DFT results

compound & case & method & remark & binding energy (positive if bound) relative to 2 separate atoms of interstitial F 1.8 Å into the amorphous Al2O3 (Fermi level at the VBM of monolayer MoS2) [eV] & binding energy (positive if bound) relative to 2 separate atoms of interstitial F 1.8 Å into the amorphous Al2O3 (Fermi level at mid-gap of monolayer MoS2) [eV] \\
\hline
S vacancy with 2 F atoms added near the interface between amorphous Al₂O₃ and monolayer MoS₂ & 1L-MoS₂ side of interface 1, defect-interface separation 1.5 Å & HSE06+D3(BJ) & one site in one model; includes a wider rearrangement of the stack; its depth differs with its charge; not checked against measurements & 2.37 & 1.28 \\